First-principles data

rock-salt calcium monosulfide by r2SCAN meta-GGA → rms atomic displacement of calcium per Cartesian direction at 0 K 0.050 Å, rms atomic displacement of sulfur per Cartesian direction at 0 K 0.052 Å
MgMoN4Zn2 (I-42m) by r2SCAN meta-GGA → powder SHG coefficient 20.0 pm/V, maximum SHG coefficient d for parallel pump and harmonic polarizations 27.4 pm/V, Miller's rule coefficient Δ 0.124 pm/V